First-principles data

Formula, Space group, System, Method, Remark, Result
a-HfO₂ (6.7 OH/nm²), -, "inhibitor layer of 1,2,4-triazole (bound by triazole + OH* → C2H2N3* + H2O), supercell area of 1.19 nm²", rev-vdW-DF2//r2SCAN+rVV10, r2SCAN+rVV10 missed its lab check on layers' densities and losses; one patch of a glass that a learned potential made, saturation coverage (until sites run out or further molecules gain over 0.8 eV less than the first) 4.2 molecules per nm²
"Ru(0001), with a full layer of H in fcc hollows", -, "C atom (in C9H24NO3Si, which has no bond to the surface; bonded to 2 H and 2 C) of reacted (3-aminopropyl)triethoxysilane (turned into C9H24NO3Si (with H from the slab, with no bond to the surface)), coverage 0.63 per nm²", r2SCAN on r2SCAN+rVV10 geometries, other products may be lower; the hole is probably overscreened in this small cell, "Bader charge of C (with the core hole, counting its charge) -1.04 e; adsorbate's gain of Bader electrons with the core hole (which overstates the charge transfer) 0.23"
a-Al₂O₃ (7.2 OH/nm²), -, "reaction O-H* + AlMe2(OiPr) → O-AlMe2* + iPrOH (AlMe2(OiPr) = isopropoxodimethylaluminium) at a full inhibitor layer of bis(dimethylamino)dimethylsilane (bound by SiMe2(NMe2)2 + H* → SiC4H12N* + C2H7N; 1.8 per nm²), supercell area of 1.11 nm²", ωB97M-V//r2SCAN+rVV10, not checked against measurements; one patch of a glass that a learned potential made; the slab has a lower form, "transition-state energy (relative to the separated reactants) -0.52 eV; activation barrier (from the adsorbed state) 1.45 eV; shift of the transition-state energy by the inhibitor (inhibited less uninhibited surface, each at its best site) 1.81 eV; reaction energy (from the separated reactants to the adsorbed products) -1.16 eV; reaction energy (from the separated reactants to the separated products) -0.65 eV"
zinc blende Al0.67Sc0.33N with Gd on 12.5% of the cation sites, -, "stress-free, one quasi-random Al26Sc16Gd6N48 cell", DFT-PBEsol, not checked against measurements, energy relative to the wurtzite phase 135.9 meV per formula unit
gas-phase ligand-exchange reaction Rh(CH₂CHCH₂)₃ + SiH₂I₂ → Rh(CH₂CHCH₂)₂I + SiH₂ICH₂CHCH₂, -, -, PBE0-D3(BJ)//ωB97X-D3(BJ), not checked against measurements, "activation enthalpy at 298 K (from separated reactants, singlet path) 16.1 kJ/mol"
Ge–Si bond cleavage in Ge(SiH₃)₃-SiH₃ (a cluster model of SiGe) by HF₂⁻ in aqueous solution, -, "1 M etchant, +3 explicit H2O, direct reaction, no adduct formed", ωB97M-V/SMD//B3LYP-D4, this method missed its lab check, "Gibbs energy of the reactant complex relative to the separated reactants (25 °C) 30.5 kJ/mol; Gibbs energy of the transition state relative to the separated reactants (Si-F forms, Ge-F forms, Ge-Si breaks and H transfer, 25 °C) 177.6 kJ/mol; Gibbs energy of the product complex relative to the separated reactants (25 °C) 34.3 kJ/mol"
"hydroxylated α-cristobalite SiO₂(101) (4.9 OH/nm², single silanols)", -, "etch step (*O)3Si(CF3) + HF(g) + H2O(g) → (*O)2SiF(CF3) + *OH + H2O(g) (HF breaking the Si-O back bond, with H2O as the proton's relay), in-plane cell area of 1.63 nm²", HSE06-D3(BJ)//r2SCAN+rVV10, r2SCAN+rVV10 missed its lab check on barriers; a lower path may exist; the saddle may be that of another motion, activation barrier (from the adsorbed state) 1.68 eV; transition-state energy (relative to the separated reactants) 0.36 eV
dissociative electron capture by gaseous RuO₄ to give RuO₃⁻ and atomic oxygen, -, -, r2SCAN-D4//ωB97X-D3(BJ), not checked against measurements, thermochemical threshold energy at 0 K 1.58 eV
GaAs (F-43m) with Sn on 1.56% of the Ga sites (3.4×10²⁰ cm⁻³), -, "periodic array of neutral dopants, at the undoped r2SCAN lattice, no spin-orbit coupling", TASK on r2SCAN geometries, not checked against measurements; the Fermi level is uncertain; the sampled k-points may miss some valleys, Fermi level above the conduction band edge 0.560 eV
α-quartz GeO₂, "P3₁21, #152", "F(O) defect, q = +1", DFT-r2SCAN, such values missed their lab check, initial-state O 1s binding-energy shift from the perfect crystal (mean over 2 atoms 3.1 Å from the defect's centre) 0.57 eV; initial-state O 1s binding-energy shift from the perfect crystal (one atom 3.3 Å from the defect's centre) 0.61 eV; initial-state Ge 2p binding-energy shift from the perfect crystal (one atom 3.5 Å from the defect's centre) 0.69 eV; initial-state O 1s binding-energy shift from the perfect crystal (mean over 2 atoms 3.6 Å from the defect's centre) 0.48 eV; initial-state Ge 2p binding-energy shift from the perfect crystal (one atom 3.6 Å from the defect's centre) 0.51 eV
regular near-interfacial C-C bond in SiO₂-on-4H-SiC model 4 (polar basal planes), -, "1.1 Å into the 4H-SiC from interface 1, the Si face, (0001), of 4H-SiC against SiO2, total charge 0, reaction: C-C + H2 → C-H + H-C", DFT-r2SCAN, one path at one site in one model; not checked against measurements, energy of the initial state relative to the neutral site alone and H2 in the gas 0.14 eV; energy of the transition state relative to the neutral site alone and H2 in the gas 3.68 eV; energy of the final state relative to the neutral site alone and H2 in the gas 0.31 eV
reaction AlCpCl2* → AlCl2* + (Cp)* on Al/Rh-terminated RhAl(110), -, -, rev-vdW-DF2, this method puts whole depositions too far uphill, reaction energy (each species adsorbed separately) 0.09 eV
Al, Fm-3m, Zn on Al's site, DFT-PBEsol, this method missed its lab check, relaxation volume -1.8 Å³; slope of the formation energy with tensile biaxial strain in the (111) plane 10 meV/%; slope of the formation energy with tensile strain under uniaxial stress along [100] 3 meV/%
beta1-Ni₃Si, -, -, DFT-r2SCAN, not checked against measurements, Fermi surface area summed over both spins 12.7 Å⁻²; mean Fermi velocity 1.89 ×10⁵ m/s; density of states at the Fermi level 0.555 states/(eV atom)
InGaZnO₄, "P2/m, #10", "v(Zn)-v(Zn), Ga and Zn ordered in rows, charge -1, spin 1/2, about C1 symmetry, nucleus: In with 5 O at 2.09 to 2.18 Å, 3.23 Å from the atom with the most spin", DFT-HSE06, the isotropic part lacks core polarization, isotropic ¹¹⁵In hyperfine coupling a -6.16 MHz; axial ¹¹⁵In hyperfine coupling b (A∥ = a + 2b) 0.75 MHz
Si(001)-(2×1):H, -, "reaction SiCl2(g) + H* → SiHCl2* (insertion in a surface bond) at a surface Si atom, surface supercell of 2.36 nm²", transition-state theory on r2SCAN+rVV10, not checked against measurements, "log10 of the rate of crossing the barrier in s⁻¹ (from the gas at 1 Torr, per free site, 400 °C) 1.5; log10 of the rate of crossing the barrier in s⁻¹ (from the gas at 1 Torr, per free site, 600 °C) 1.5; log10 of the rate of crossing the barrier in s⁻¹ (from the gas at 1 Torr, per free site, 800 °C) 1.6; log10 of the rate of crossing the barrier in s⁻¹ (from the gas at 1 Torr, per free site, 1000 °C) 1.7; log10 of the rate constant of crossing the barrier in s⁻¹ (from the adsorbed state, 400 °C) 8.3; log10 of the rate constant of crossing the barrier in s⁻¹ (from the adsorbed state, 600 °C) 9.2"
"surface reaction CH₃CH_ads → CH₂CH_ads + H_ads on NiSi(111), Ni/Si termination", -, -, r2SCAN+rVV10//rev-vdW-DF2, not checked against measurements, reaction energy (each species adsorbed separately) -0.82 eV
MoH(CO)/Mo(110), -, -, rev-vdW-DF2, -, net Bader charge on the adsorbate -1.06 e; work function change on adsorption (one adsorbate per 1.12 nm²) -0.09 eV; highest harmonic wavenumber of the adsorbate 1280 cm-1
the reaction SiF4* → SiF3* + F* on W(110), -, -, harmonic transition-state theory on r2SCAN+rVV10//rev-vdW-DF2, the same calculation in rev-vdW-DF2 missed its lab check on barriers; DFT didn't follow the whole path, "log10 of the forward rate constant in s⁻¹ (200 °C) 11.0; log10 of the forward rate constant in s⁻¹ (300 °C) 11.2; log10 of the forward rate constant in s⁻¹ (400 °C) 11.3; log10 of the backward rate constant in s⁻¹ (300 °C, per site at unit coverages) 3.1; log10 of the reaction probability per collision from the gas (300 °C) -1.1"
bare Co(0001), -, "Cl atom (bonded to 3 Co of the surface; one of 2 alike) of reacted Si(nPr)Cl3 (split into C3H7ClSi (on Co) and 2 × Cl (on Co)), coverage 1.19 per nm²", r2SCAN+rVV10, other products may be lower, shortest bond length Cl-Co (to the surface) 2.32 Å; longest bond length Cl-Co (to the surface) 2.37 Å; height above the adsorbate-free surface's top heavy atom 1.9 Å
the gas-phase dissociative electron attachment e⁻ + SnBrI3 → SnBrI2⁻ + I, -, -, r2SCAN-D4//ωB97X-D3(BJ), not checked against measurements, thermochemical threshold energy at 0 K -1.62 eV
amorphous 2:3:1 indium-gallium-zinc oxide, -, "In atom (bonded to 5 O and 1 H; to 6 O without the defect; 1.93 Å from the defect) at an O vacancy holding one H (charge -1; as H on metal; the missing O was bonded to 1 In and 2 Ga; nearest metals Ga at 2.0 Å, In at 2.1 Å, Ga at 2.2 Å, Ga at 2.6 Å and Ga at 3.4 Å)", DFT-r2SCAN, "such values missed their lab check, which had only other elements; a learned potential made the glass; it may ionize in a larger cell; metals trap two of the electrons, and in HSE06 such forms are almost never as stable as charge +1", quadrupole coupling C_Q of ¹¹⁵In 173 MHz; field-gradient asymmetry η 0.77
(1̄21) twin boundary in m-ZrO₂, -, -, DFT-r2SCAN, not checked against measurements; a lower structure may exist, work of separation 1.76 J/m²
an O vacancy near the interface of amorphous SiO2 on amorphous InGaZnO4, -, "0.1 Å into the amorphous SiO2 from interface 2, at a site bonded to 2 In + 1 Si", DFT-HSE06, one site in one model; shallow levels aren't counted; a nearby site is lower; a lower state of another sort isn't counted, stable charge with the Fermi level at the VBM of amorphous InGaZnO4 2 e; stable charge with the Fermi level at the CBM of amorphous InGaZnO4 0.00 e